We ran r2SCAN+rVV10 on AlN in the flat-layer P6_3/mmc-type hexagonal structure (planarity imposed), with Zn on 4.17% and Sn on 4.17% of cation sites (cell and ions relaxed to zero stress, single Al44Zn2Sn2N48 SQS cell) and found that its effective coordination number of Al is 4.6, its average bond length of Al is 1.946 Å, its effective coordination number of Zn is 4.6, its average bond length of Zn is 2.070 Å, its effective coordination number of Sn is 4.8 and its average bond length of Sn is 2.068 Å.
We ran r2SCAN+rVV10 on layered hexagonal (held flat) AlN with Be on 12.5% of the cation sites and Hf on 12.5% of the cation sites (stress-free, one quasi-random Al36Be6Hf6N48 cell) and found that its effective coordination number of Al is 4.4, its average bond length of Al is 1.937 Å, its effective coordination number of Hf is 4.7, its average bond length of Hf is 2.062 Å, its effective coordination number of Be is 3.5 and its average bond length of Be is 1.849 Å.
When zinc blende Al0.67Sc0.33N with Ca on 8.33% of the cation sites and Ti on 8.33% of the cation sites (stress-free, one quasi-random Al24Sc16Ti4Ca4N48 cell) is calculated with r2SCAN+rVV10, the effective coordination number of Al is 4.0, the average bond length of Al is 1.919 Å, the effective coordination number of Sc is 3.9, the average bond length of Sc is 2.077 Å, the effective coordination number of Ca is 4.0 and the average bond length of Ca is 2.286 Å.
When rs-Al0.67Sc0.33N doped with 2.08 cation% Hf and 2.08 anion% C (cell and ions relaxed to zero stress, single Al31Sc16HfCN47 SQS cell) is calculated with r2SCAN+rVV10, the effective coordination number of Al is 5.8, the average bond length of Al is 2.073 Å, the effective coordination number of Sc is 5.9, the average bond length of Sc is 2.166 Å, the effective coordination number of Hf is 5.9 and the average bond length of Hf is 2.156 Å.